At the PET-OMat-S (machine-learned potential) level, Ni2Al5 in C2/m shows a formation energy from the elements of -0.33 eV atom⁻¹.
At the PW91 level, wurtzite magnesium telluride shows a formation energy from the elements of -0.91 eV atom⁻¹. Experimentally, it has a formation enthalpy of -208 kJ/mol (wurtzite (B4), 298 K).